Calculated properties

* melt-quenched amorphous InGaZnO4 (quench rate 3 K/ps), O atom (bonded to 1 Ga and 2 Zn; 3.42 Å from the defect) at interstitial H (charge +1; as a hydroxyl; nearest metals Zn at 2.3 Å, Ga at 2.4 Å, In at 2.5 Å, In at 2.8 Å and Zn at 3.0 Å): DFT-r2SCAN (remark: not checked against measurements; a learned potential made the glass; includes a lasting rearrangement of the glass; without the cell's charged background, about 0.2 eV higher per unit of positive charge; with the core hole its sign may differ) initial-state oxygen 1s core-electron binding energy minus its mean value in the film without defects -0.45 eV, defect-induced initial-state shift in the O 1s binding energy of the same atom 0.08 eV
* amorphous indium-gallium oxide (1:1 In:Ga), O atom (bonded to 2 In and 2 Ga; 2.88 Å from the defect) at interstitial H (charge -1; as H on metal; nearest metals Ga at 1.6 Å, Ga at 2.0 Å, Ga at 2.8 Å, In at 3.2 Å and In at 3.2 Å): DFT-r2SCAN (remark: not checked against measurements; a learned potential made the glass; usually not the lowest form at this charge; without the cell's charged background, about 0.2 eV higher per unit of positive charge; with the core hole its sign may differ) initial-state oxygen 1s core-electron binding energy minus its mean value in the film without defects 0.49 eV, defect-induced initial-state shift in the O 1s binding energy of the same atom -0.07 eV
* amorphous phase of In-Ga-Zn-O with 2:2:1 cation stoichiometry, O atom (bonded to 2 Ga and 1 Zn; 2.87 Å from the defect) at interstitial H (charge -1; as H on metal; nearest metals Ga at 1.6 Å, In at 2.5 Å, Zn at 3.3 Å, Zn at 3.3 Å and In at 3.3 Å): DFT-r2SCAN (remark: not checked against measurements; a learned potential made the glass; usually not the lowest form at this charge; without the cell's charged background, about 0.2 eV higher per unit of positive charge; with the core hole its sign may differ) initial-state oxygen 1s core-electron binding energy minus its mean value in the film without defects -0.25 eV, defect-induced initial-state shift in the O 1s binding energy of the same atom -0.33 eV
* amorphous phase of In-Ga-Zn-O with 1:4:1 cation stoichiometry, O atom (neighbours Ga at 1.83 Å (which has 4 O), Ga at 1.92 Å (5 O), Ga at 1.98 Å (5 O)), defect-free quenched configuration #1: DFT-r2SCAN (remark: not checked against measurements; a learned potential made the glass) initial-state oxygen 1s core-electron binding energy minus its mean value in the film without defects -0.34 eV